DFT results

At the r2SCAN+U level, Co2 Li1 O6 Te1 (R3, #146) shows a formation enthalpy of -1.46 eV atom⁻¹.
At the r2SCAN meta-GGA level, Al2 O6 Ti1 V1 (R-3, #148) shows a formation enthalpy of -3.10 eV atom⁻¹.
According to r2SCAN meta-GGA, plutonium hexaboride (Pm-3m, #221) has a formation enthalpy of -0.51 eV atom⁻¹.
At the r2SCAN+U+rVV10 level, Mn1 Ni1 O4 Y1 (P21, #4) shows a formation enthalpy of -2.48 eV atom⁻¹.
According to r2SCAN+rVV10, Al1 Cl4 In1 (Pnma, #62) has a formation enthalpy of -1.61 eV atom⁻¹.
At the DFT (PBE) level, Fe5 Sb4 (P63/mmc, #194) shows a formation enthalpy of 0.06 eV atom⁻¹.
At the r2SCANh level, Al4 Ba1 S7 (Cm, #8) shows a formation enthalpy of -1.55 eV atom⁻¹.
At the r2SCAN meta-GGA level, CaMgIrH5 (P4/nmm) shows a formation enthalpy of -0.57 eV atom⁻¹.
According to DFT (PBE), B6 Nb2 U1 (P6/mmm, #191) has a formation enthalpy of -0.75 eV atom⁻¹.
Experimentally, K1 Tl1 (Cmce) has a formation enthalpy of -13.5 kcal/mol (298 K). According to r2SCAN meta-GGA, K1 Tl1 (P-6, #174) has a formation enthalpy of -0.14 eV atom⁻¹.
According to r2SCAN meta-GGA, Cr3 I4 Li3 S4 (R3m, #160) has a formation enthalpy of -0.96 eV atom⁻¹.
According to r2SCAN meta-GGA, Cu2 Na2 O6 Te1 (C2/m, #12) has a formation enthalpy of -1.28 eV atom⁻¹.